Task: estimate the r2SCAN with spin–orbit coupling result for conduction-band electrons in SnP₄ (space group P2₁/c, No. 14) (remark: The undoped crystal's own electrons and holes change the coefficient by 10 μV/K or more up to 10²¹ per cm³ at 300 K, up to 10²¹ at 600 K and up to 10²¹ at 900 K, and the second set's often at heavier doping and lower temperature too. Those values hang on the overlap, and on giving electrons and holes the same relaxation time. r2SCAN can close a real gap. HSE06 gives these bands no gap).
Answer: thermoelectric power (TEP) at 900 K with doping of 1e+18 per cubic centimetre -7 μV K⁻¹, thermoelectric power (TEP) at 900 K with doping of 1e+19 per cubic centimetre -7 μV K⁻¹, thermoelectric power (TEP) at 900 K with doping of 1e+20 per cubic centimetre -15 μV K⁻¹ and thermoelectric power (TEP) at 900 K with doping of 1e+21 per cubic centimetre -59 μV K⁻¹

Task: estimate the HSE06 with spin–orbit coupling result for electrons in K4UO5 (space group P-1) (remark: The electrons are so heavy that they may hop rather than move in bands, which the calculation assumes).
Answer: thermoelectric power (TEP) at 900 K with doping of 1e+18 per cubic centimetre -777 μV K⁻¹, thermoelectric power (TEP) at 900 K with doping of 1e+19 per cubic centimetre -579 μV K⁻¹, thermoelectric power (TEP) at 900 K with doping of 1e+20 per cubic centimetre -380 μV K⁻¹ and thermoelectric power (TEP) at 900 K with doping of 1e+21 per cubic centimetre -175 μV K⁻¹